Calculated properties

Pb₂ZrTiO₆ [P4/mmm] by mBJ => hole effective mass (harmonic mean over directions) 0.573 mₑ
Hf₂VCN₂ [Imm2], -4.5% biaxial strain in the (010) plane by PET-OMAD-S (machine-learned potential) (remark: not the ground state) => average volume per atom 10.0 Å³/atom
CuIn [R3̄m] by r2SCAN meta-GGA (remark: doubtful: it includes the strain energy of another functional's geometry) => energy relative to the P3m1 phase -47.56 meV/atom
SnPbGe2 [Pmm2] by r2SCAN meta-GGA => near-Fermi-level density of states (DOS, window half-width ≈ 0.2 eV) 0.444 states/eV per atom, Fermi velocity averaged over the Fermi surface 9.627 10⁵ m/s
CuPd2AuSn2 [P-3m1] by r2SCAN meta-GGA => average volume per atom 17.1 Å³/atom
CaZnO₂ [P3m1] by rigid-ion Morse (force field) => average volume per atom 15.0 Å³/atom
w-BN [P6₃mc], +1.5% biaxial strain in the (0001) plane, other dimensions held by GGA-PBE => frequency of the lowest Γ-point optical mode (negative values denote imaginary frequencies) 472.6 1/cm
K₂TaNbO₆ [Amm2] by r2SCAN meta-GGA => average volume per atom 12.9 Å³/atom
Si₃GeO₈ [Pmmm] by GLLB-SC => effective mass of electrons 0.48 mₑ
Cd₂PI [R3m] by GGA-PBEsol => cell parameter a 4.340 angstrom, unit-cell parameter c 22.61 angstrom, calculated density 5.168 g cm⁻³, mean nearest-neighbour (NN) spacing 2.585 angstrom, smallest first-neighbour distance of phosphorus 2.436 angstrom, maximum first-shell bond length around phosphorus 2.509 angstrom
Ag by AM05 => stiffness matrix element C44 53.92 GPa, polycrystalline Poisson's ratio ν (Hill average) 0.361, longitudinal sound velocity vl (polycrystalline) 3.871 km/s, transverse sound velocity vt of the polycrystalline aggregate 1.807 km/s, Debye temperature (elastic) 237.2 K; vs expt.: C44 = 46 GPa (cubic, single crystal, 298 K), Poisson's ratio = 0.37 (fcc, 298 K), longitudinal speed of sound = 3.65 km/s (isotropic), transverse speed of sound = 1.61 km/s (isotropic), Debye temperature = 225 K (bulk)
3C-SiC, at 12 GPa by GW (G0W0 from PBE) => calculated E_gap 2.20 eV; vs expt.: SiC (3C, F-43m) at ambient pressure: band gap = 2.23 eV (298 K, indirect)
Mn₂Pb₂SnO₈ [C2] by PBE+U => cell parameter a 9.322 angstrom, unit cell dimension b 6.452 angstrom, unit-cell parameter c 7.563 angstrom, lattice parameter β (conventional cell) 108.3 °
Ga5Al3As4Sb4 [Cm] by SevenNet-l3i5 (machine-learned potential) => frequency of the lowest Γ-point optical mode (negative values denote imaginary frequencies) 39.84 1/cm
TaCd₃ [Pm3̄m], -1% biaxial strain in the (001) plane by GGA-PBE => calculated E_gap 0.00 eV
Hf₂ZrSiO₈ [R3m] by GGA-PBEsol => calculated density 8.384 g cm⁻³, mean nearest-neighbour (NN) spacing 2.042 angstrom, cell parameter a 3.544 angstrom, unit-cell parameter c 33.01 angstrom, avg. NN distance at the Si site (8 neighbors) 2.018 angstrom
B₂Te₅ [I4/m] by RPBE => enthalpy of formation 0.17 eV per atom
YAgZnP2 [P3m1] by PET-MAD-S 1.6 (machine-learned potential) => enthalpy of formation -0.82 eV per atom
TiNb₂MoN₄ [P3m1] by GGA-PBEsol (remark: without LO-TO splitting) => highest optical phonon frequency at Γ 614 1/cm
ScAlSe3 [P63/mmc] by GGA-PBEsol => average volume per atom 23.3 Å³/atom
BaHg2SnO5 [P3m1] by r²SCAN+D3(BJ) (remark: doubtful) => near-Fermi-level density of states (DOS, window half-width ≈ 0.2 eV) 0.067 states/eV per atom
CaHfPd4P4 [C2/m], -2% uniaxial strain along [010] by GGA-PBE (remark: doubtful: the cell's symmetry or starting geometry may have kept it from a lower structure) => near-Fermi-level density of states (DOS, window half-width ≈ 0.2 eV) 0.347 states/eV per atom, strain energy Es 12.03 meV/atom, tension-positive uniaxial stress -2.736 GPa
GeSi7 [Pm], +1.2% uniaxial strain along [001] by PET-MAD-S 1.6 (machine-learned potential) => strain energy Es 1.331 meV/atom, tension-positive uniaxial stress 1.714 GPa
Ga₂HfZrP₄F₂ [Imm2], at 4 GPa by GGA-PBEsol => cell parameter a 3.743 angstrom, unit cell dimension b 14.82 angstrom, unit-cell parameter c 6.481 angstrom, calculated density 5.273 g cm⁻³, mean nearest-neighbour (NN) spacing 2.295 angstrom, smallest first-neighbour distance of fluorine 2.161 angstrom
Re2V2S7Se [Pm] by PBE+D3(BJ) => calculated density 6.448 g cm⁻³, mean nearest-neighbour (NN) spacing 2.370 angstrom, cell parameter a 5.498 angstrom, unit cell dimension b 3.105 angstrom, unit-cell parameter c 11.73 angstrom, lattice parameter β (conventional cell) 90.10 °
Ta4N5 [I4/m], +1% biaxial strain in the (110) plane by GGA-PBEsol => average volume per atom 11.2 Å³/atom
PbGe [P6₃mc] by rSCAN => near-Fermi-level density of states (DOS, window half-width ≈ 0.2 eV) 0.103 states/eV per atom
Hf₂MoCN₂ [P3̄m1] by SevenNet-0 (machine-learned potential) => enthalpy of formation -1.03 eV per atom
YIn2N3 [P-3m1] by GGA-PBE => enthalpy of formation -0.35 eV per atom
alpha-PbO2-type GeO₂ [Pbcn] by GLLB-SC => effective mass of electrons 0.24 mₑ
Tl₂ClI [Amm2] by DFT-LDA => enthalpy of formation -1.10 eV per atom
Ba₃HfTi₂O₉ [Amm2], +2% uniaxial strain along [001] by GGA-PBEsol => effective mass of electrons 0.85 mₑ